Simulation summary

DFT-r2SCAN run on Si2CGe (space group P63mc), under biaxial strain of -1.5% in the (0001) plane finished: density of states within about 0.2 eV of the Fermi energy = 0.172 states/eV per atom, total energy per atom referenced to zero strain = 4.917 meV atom⁻¹, direction-averaged in-plane stress σ_ip (positive for tension) = -3.494 GPa
DFT-PBEsol run on CaAgZnSi2 (space group I-4m2) finished: density of states within about 0.2 eV of the Fermi energy = 0.203 states/eV per atom, isotropic shear modulus μ (Hill approximation) = 49.25 GPa, Young's modulus E in the Hill approximation = 123.7 GPa, C11 = 147.9 GPa, C12 = 37.02 GPa, C13 = 55.96 GPa
r2SCAN+rVV10 run on BaSrIrGa (space group R3m) finished: density of states within about 0.2 eV of the Fermi energy = 0.753 states/eV per atom, average Fermi velocity = 2.648 10⁵ m/s
DFT-HSE06 run on MgHfZn2 (space group Fm-3m), fixed MgTiZn2 cell finished: density of states within about 0.2 eV of the Fermi energy = 0.224 states/eV per atom, average Fermi velocity = 7.329 10⁵ m/s
DFT-r2SCAN run on CrGeN2 (space group P63/mmc) finished: density of states within about 0.2 eV of the Fermi energy = 0.345 states/eV per atom
TM run on phi-AgIn2 (space group I4/mcm) finished: density of states within about 0.2 eV of the Fermi energy = 0.395 states/eV per atom
DFT-r2SCAN run on W2MoNi (space group P4/mmm) finished: density of states within about 0.2 eV of the Fermi energy = 0.782 states/eV per atom, average Fermi velocity = 5.311 10⁵ m/s, unscreened plasma energy averaged over polarisation directions = 7.037 eV, Drude plasma frequency for light polarized in the basal plane = 7.086 eV, c-axis unscreened plasma energy = 6.938 eV, ρ_0λ averaged over transport directions = 6.271 10⁻¹⁶ Ω m²
rVV10 run on MoSbBi (space group I4/mmm), under biaxial strain of +1.5% in the (001) plane (remark: doubtful) finished: density of states within about 0.2 eV of the Fermi energy = 0.588 states/eV per atom